Calculated properties

Q: What does ωB97X-D3(BJ) give for the product complex of the gas-phase ligand exchange W(CH3)Cl4 + Al(CH3)3 → W(CH3)2Cl3 + Al(CH3)2Cl (doublet)?
A: The r(Al–Cl) for the bond made in the reaction is 2.29 Å and the Mayer bond order of the Al–Cl bond formed in the reaction is 0.64.

Task: estimate the HSE06 result for the Ca_Al defect in monoclinic Al7BN8 (space group Cm, monoclinic) (ordered compound, not a random alloy, Wyckoff site 4b, 4 × N at d_avg = 1.90 Å) (remark: a charge may not be stable; the host's gap may be too narrow; not checked against measurements).
Answer: (3+/2+) thermodynamic transition level above the valence band edge 0.16 eV and (3+/2+) thermodynamic transition level below the conduction band edge 4.89 eV

Task: estimate the transition-state theory on HSE06-D3(BJ)//r²SCAN+rVV10 with a ωB97M-V cluster correction result for the reaction WF6 → WF5* + F* (dissociative adsorption) on bare α-quartz SiO2(0001), closed by siloxane bridges (1.44 nm² cell) (remark: r2SCAN+rVV10 missed its lab check on barriers; may be largely strain).
Answer: log10(k_f/s⁻¹) at 300 °C starting from the adsorbed pre-reaction complex -11.7 and log10(k_f/s⁻¹) at 400 °C starting from the adsorbed pre-reaction complex -8.3

Q: What does ωB97M-V with measured sublimation enthalpies give for the reaction Pt(MeCp)(CH3)3(g) + 9 H2O(g) → Pt(s) + 9 CO(g) + 17 H2(g) (remark: this method missed its lab check)?
A: The ΔH_r at 298 K is 10.36 eV.

Q: What does PBE0-D3(BJ) on r²SCAN+rVV10 geometries give for the reaction As-Se + H2 → As-H + H-Se of one molecule with one As-Se bond in As2Se3 with an amorphous structure (for one representative 2.42 Å As–Se bond, attacked As coordinated by 3 Se, leaving Se by 2 As, As–Se–As angle 91°) (remark: a learned potential made the glass)?
A: The calculated Γ-point band gap of the cell before the molecule is introduced is 2.72 eV and the calculated cell bandgap at the Γ point with the molecule adjacent, prior to reaction is 2.71 eV.

Q: What does optB88-vdW//rev-vdW-DF2 give for the reaction C6H6* → cyclo[CCHCHCHCHCH]* + H* on Mo/Si-terminated tetragonal MoSi2(110) (remark: not checked against measurements)?
A: The reaction energy at infinite separation of the adsorbed species is 0.31 eV.

Q: What does PBEsol give for diffusion of the pair of substitutional P and a vacancy on Al sites along the Σ5 (310)[001] symmetric tilt grain boundary in θ-CuAl2 (remark: not checked against measurements)?
A: The segregation energy relative to the same defect in bulk CuAl2 (negative = favourable) is -1.36 eV.

Task: estimate the r²SCAN ΔSCF on r²SCAN+rVV10 geometries result for an N atom (bonded to 2 N, and to Ta of the surface) of intact adsorbed benzotriazole on clean (100) facet of the cubic polymorph of TaN (distorted structure) (adsorbed at a surface density of 0.65 × 10¹⁴ per cm²) (remark: not checked against measurements; the thin slab distorts; the surface is metastable, as it has a lower form; the slab is probably too thin, so it may be 0.4 eV off).
Answer: core-level N 1s binding-energy shift (relative to N bonded to 2 N in gaseous benzotriazole, after adding the adsorbate-free surface's work function) -3.70 eV, initial-state part of the N 1s shift (relative to N bonded to 2 N in gaseous benzotriazole, after adding the adsorbate-free surface's work function) -0.80 eV and final-state (screening) part of the N 1s shift (relative to N bonded to 2 N in gaseous benzotriazole, after adding the adsorbate-free surface's work function) -2.90 eV

Task: estimate the harmonic transition-state theory on r²SCAN+rVV10//rev-vdW-DF2 result for the reaction AlH2(EtCp)* → AlH(EtCp)* + H* on Al/Co-terminated CoAl(110) (remark: the same calculation in rev-vdW-DF2 missed its lab check on barriers; an adsorbate's ring lies on the surface, and has nearly left its metal; the slab's lower magnetic state isn't used).
Answer: log10 of the forward rate coefficient in s⁻¹ at 200 °C 12.8, log10 of the forward rate coefficient in s⁻¹ at 300 °C 12.8, log10 of the forward rate coefficient in s⁻¹ at 400 °C 12.9 and log10 of the reverse rate coefficient in s⁻¹ per surface site at 300 °C, for unit coverages of the reacting species 12.4

Task: estimate the LAK with a full core hole on r²SCAN geometries result for an O atom (neighbours Ga at 1.98 Å (which has 4 O), Zn at 2.11 Å (4 O), In at 2.12 Å (5 O), Ga at 2.22 Å (5 O); 2.39 Å from the defect) at an O vacancy (charge 0; the missing O was bonded to 3 In and 1 Ga; nearest metals In at 1.5 Å, Ga at 1.8 Å, In at 2.3 Å, In at 2.4 Å and Zn at 3.0 Å) in In-Ga-Zn oxide (amorphous, 3:1:2 metal atomic ratio) (remark: such values missed their lab check; a learned potential made the glass; it may ionize in a larger cell).
Answer: change in oxygen K-edge X-ray absorption onset energy from that of the same atom without the defect -0.83 eV and shift in the center of gravity of the O K-edge absorption relative to the same atom without the defect -0.23 eV

Task: estimate the r2SCAN result for the Cl-on-Co substitutional defect at the Σ9 (221)/[1-10] symmetric tilt GB in CoSi2 (fluorite structure) (one solute per 1.27 nm² of boundary area) (remark: not checked against measurements).
Answer: solute segregation energy to the energetically preferred site from a substitutional site in bulk CoSi2 (negative if bound) 0.02 eV

Task: estimate the r2SCAN result for near-interface Zn_Hf in an a-HfO2/a-InGaZn4O7 stack (at a depth of 1.9 Å in amorphous HfO2 from interface 2, 8-fold coordinated by O) (remark: one site in one model; includes a wider rearrangement of the stack; involves a charge at which the stack's own anions bond to each other; not converged with the cell's size; the same calculation in HSE06 missed its lab check).
Answer: (0/-2) charge transition level above the a-InGaZn4O7 VBM 0.94 eV

Task: estimate the r2SCAN result for an In atom (bonded to 5 O; 3.86 Å from the defect) at an O vacancy with one H 2.6 Å away (charge -1; as H on metal; the missing O was bonded to 2 In and 1 Zn; the metals nearest to the vacant site are Zn at 1.7 Å, In at 1.7 Å, In at 1.9 Å, In at 3.2 Å and Zn at 3.7 Å) in amorphous In-Zn mixed oxide with a molar In-to-Zn ratio of 1:2 (remark: not checked against measurements; a learned potential made the glass; metals trap two of the electrons, and in HSE06 such forms are almost never as stable as charge +1; without the cell's charged background, about 0.2 eV higher per unit of positive charge; with the core hole its sign may differ).
Answer: In 1s BE shift (initial state only) vs. mean In BE of the defect-free film 0.17 eV and initial-state In 1s core-level shift (CLS) from the same atom's binding energy in the pristine structure -0.04 eV

Q: What does binary-encounter-Bethe (BEB) theory on G0W0 levels//ωB97X-D3(BJ) give for gaseous Ru(OH)2 (name: dihydroxoruthenium) (remark: not checked against measurements)?
A: The total electron-impact ionization cross section at 70 eV is 10.3 Å², the total electron-impact ionization cross section at 100 eV is 10.3 Å², the total electron-impact ionization cross section at 200 eV is 8.64 Å², the total electron-impact ionization cross section at 500 eV is 5.32 Å² and the total electron-impact ionization cross section at 1000 eV is 3.29 Å².

Q: What does r2SCAN give for the (Mg_Si–F_i) defect complex in 4H-silicon carbide (4H polytype, charge +1, C1 but nearly Cs symmetry, local vibrational mode: the 2nd highest of 5, mostly of atoms other than the defect's F and Mg, in a phonon gap) (remark: its lab check passed, but had no case like this; the ground state's spin is unsure)?
A: The ²⁴Mg → ²⁶Mg isotope shift of the harmonic frequency (defect Mg atom substituted) is -0.9 cm⁻¹.

Task: estimate the r²SCAN ΔSCF result for an In atom (neighbours O at 2.11, 2.14, 2.20, 2.21 and 2.39 Å; H at 1.85 Å; nearest metal Ga at 3.23 Å; 1.85 Å from the defect) at an O vacancy holding two H (charge 0; as two H on metals; the missing O was bonded to 3 In and 1 Ga; nearest metals Ga at 2.1 Å, In at 2.2 Å, In at 2.2 Å, In at 2.3 Å and In at 3.6 Å) in amorphous In-Ga mixed oxide with a molar In-to-Ga ratio of 3:1 (remark: not checked against measurements; a learned potential made the glass).
Answer: E_B(In 3d) − ⟨E_B(In 3d, defect-free film)⟩ -0.35 eV

Task: estimate the r²SCAN ΔSCF on r²SCAN+rVV10 geometries result for a surface In atom (bonded to 5 O, and to O of the adsorbate; 0.9 Å below the adsorbate-free surface's top heavy atom) beside intact adsorbed EtOH on (111)-oriented bixbyite In2O3 with a bare surface (adsorbed at a surface density of 0.56 × 10¹⁴ per cm²).
Answer: In 3d5/2 core-level shift with respect to the substrate line -0.08 eV, In 3d5/2 CLS in the initial-state approximation, relative to the substrate peak -0.21 eV and final-state contribution to the In 3d5/2 core-level shift relative to the substrate peak 0.13 eV

Q: What does transition-state theory on ωB97M(2)//PBE0-D3(BJ) give for the gas-phase reaction TaMe5 + NH3 → TaMe4(NH2) + CH4 (remark: not checked against measurements; the barrier from the reactants' complex may be much higher)?
A: The log10(k′/s⁻¹), with k′ the pseudo-first-order rate constant at 100 Pa co-reactant and 200 °C is -2.5, the log10(k′/s⁻¹), with k′ the pseudo-first-order rate constant at 100 Pa co-reactant and 300 °C is -1.7 and the log10(k′/s⁻¹), with k′ the pseudo-first-order rate constant at 100 Pa co-reactant and 400 °C is -1.1.

Q: What does r2SCAN give for the Fe_i defect in cubic diamond (carbon) (charge state +2)?
A: The on-site force constant of Fe along the softest direction is 52.0 eV/Å², the Fe self-force constant in the principal direction of intermediate stiffness is 52.8 eV/Å² and the Fe self-force constant along the stiffest principal axis is 52.8 eV/Å².

Task: estimate the r²SCAN+rVV10 result for the reaction SnH3* → SnH2* + H* (decomposition of an adsorbed fragment; the group's H moves to a surface Ge atom that is bonded to its site, and its Sn atom bonds to a surface Ge atom that is bonded to its site) at neighbouring atoms of two dimers in one row (Ge-SnH3 and Ge-H) on otherwise clean Ge(001)-(2×1) surface (lateral cell area of 2.56 nm²) (remark: a state with two lone dangling bonds may have a lower, spin-polarized form).
Answer: product-state bond length of the newly formed H–Ge bond 1.55 Å and product-state bond length of the newly formed Sn–Ge bond 2.62 Å

Q: What does DD-RSH-CAM give for the In_La defect in cubic lanthana (space group Ia-3, cubic) (lattice site of multiplicity 8 and Wyckoff letter a, bonded to 6 O, bond lengths averaging 2.45 Å) (remark: the carriers may be the host's own; a charge may not be stable)?
A: The maximum stable charge state, q_max is 2 e.

Q: What does r²SCAN+rVV10 give for a gain peak (mostly the Si-H stretch of SiH bonded to three Si) in the infrared difference spectrum (after less before, reacting groups only, field normal to the surface, 20 cm-1 line width) of the step Si-H* + Ru(EtCp)(dmpd) → Si-Ru(EtCp)* + Hdmpd (dmpd = 2,4-dimethylpentadienyl) on dimerized Si(100) slab (2×1 reconstruction, one terminal H per dimer atom) (A_cell = 1.2 nm²) (remark: the product may have lower forms)?
A: The harmonic vibrational wavenumber ν̃ is 2137 cm⁻¹.

Q: What does r²SCAN with a full core hole give for an O atom (neighbours Ga at 1.86 Å (which has 5 O), In at 2.09 Å (5 O), In at 2.19 Å (6 O)) in amorphous In-Ga mixed oxide with a molar In-to-Ga ratio of 1:1 (quenched sample no. 5, free of defects, convolved with a 1 eV broadening function, energies calibrated on the observed peak of ZnO) (remark: such values missed their lab check; a learned potential made the glass)?
A: The E_onset (O K-edge, σ = 0.25 Mb) is 531.62 eV, the O K-edge absorption centroid position in the 528–548 eV window is 538.58 eV, the E_peak (O K-edge XAS, peak 1 of 3) is 533.5 eV, the O K-edge XAS peak position (peak 2 of 3) is 536.0 eV and the oxygen K-edge NEXAFS peak position (3rd peak out of 3) is 538.0 eV.

Q: What does r²SCAN-D4//ωB97X-D3(BJ) give for an intermediate in the gas-phase formation of Zr(CH3)3F and Al(CH3)2F from Zr(CH3)2F2 and Al(CH3)3 via ligand exchange (singlet, with both the reactant and the product bonds) (remark: not checked against measurements)?
A: The enthalpy relative to the separated reactants at 298 K is -82.4 kJ/mol.

Task: estimate the ωB97M-V//r²SCAN+rVV10 result for the reaction O-Y(MeCp)2* + H2O → O-Y(MeCp)(OH)* + MeCpH (co-reactant's ligand exchange; following O-H* + Y(MeCp)3 → O-Y(MeCp)2* + MeCpH; the grafted Y is bonded to one O and one OH of the surface) on hydroxylated bixbyite Y2O3(111) (3.1 bridging OH nm⁻²) (lateral cell area of 1.94 nm²) (remark: r2SCAN+rVV10 missed its lab check on barriers; the barrier may be largely the molecule's release from another site; the path ends above the lowest product, and the step's own rise may be far lower).
Answer: overall energy barrier including desorption (largest rise from any state to a later one) 1.48 eV

Task: estimate the PBE0-D3(BJ)//ωB97X-D3(BJ) result for the gas-phase dissociation MnCp(CO)2(OH2) → MnCp(CO)(OH2) + CO (remark: not checked against measurements; a ground state's spin is unsure).
Answer: ΔE_diss(0 K) 1.26 eV

Task: estimate the rev-vdW-DF2 result for NO adsorbed on Ru(0001) precovered with 4.9 C2H5 per nm² (1.02 nm² cell) (remark: this method missed its lab check on clean surfaces; the layer has a lower arrangement that the search missed; the search may have missed a lower arrangement of the layer).
Answer: E_ads (negative if bound) -2.95 eV and E_ads − E_ads(clean surface), positive if weaker -0.09 eV

Q: What does PBEsol on HSE06 geometries give for B on Ga's site next to Mn on Ga's site in wurtzite GaN (space group P63mc) (charge +2, spin 1, about Cs symmetry, nucleus: Ga with 4 N at 1.93 to 2.01 Å, 3.18 Å from the atom with the most spin, mean of 2 alike)?
A: The C_Q(⁶⁹Ga) is 18.9 MHz and the spin density integrated over the atom's Voronoi cell is 0.011 electrons.

Q: What does r2SCAN give for the Mo_i defect in tetragonal iridium oxide (space group P4_2/mnm, tetragonal)?
A: The partial charge on molybdenum from Bader analysis is 1.94 e, the Mo site moment, m(Mo) is 0.78 Bohr magnetons, the defect relaxation volume is 12.9 Å3, the closest Mo-O contact is 2.02 Å and the closest Mo-Ir contact is 2.48 Å.

Q: What does LAK on r²SCAN geometries give for a Ga atom (bonded to 5 O; to 4 O without the defect; 3.83 Å from the defect) at interstitial H (charge -1; as a hydroxyl; nearest metals Ga at 2.4 Å, Ga at 2.5 Å, Ga at 2.7 Å, Ga at 2.7 Å and Ga at 2.8 Å) in glassy Ga2O3 (remark: such values missed their lab check; a learned potential made the glass; metals trap two of the electrons)?
A: The gallium-71 quadrupolar coupling C_Q is -18.7 MHz.

Q: What does PBE0-D3(BJ)//ωB97X-D3(BJ) give for the gas-phase abstraction Nb(N(CH3)2)5 + CH3 → Nb(CH3NCH2)(N(CH3)2)4 + CH4 (remark: the same calculation in ωB97M-V missed its lab check on activation energies)?
A: The enthalpy of activation at 298 K (doublet pathway, from separated reactants) is 13.5 kJ/mol.

Task: estimate the B3LYP-D4/C-PCM result for the intermediate in the aqueous cleavage of the Si-O bond of Si(CH3)(OH)2-OSi(OH)3 (a cluster model of a low-k organosilicate) by HO2⁻ (keeping its O-O bond) (3 further explicit waters, etchant at 1 mol/L, associative path; at this point: adduct).
Answer: r(Si–O_leaving) 1.664 Å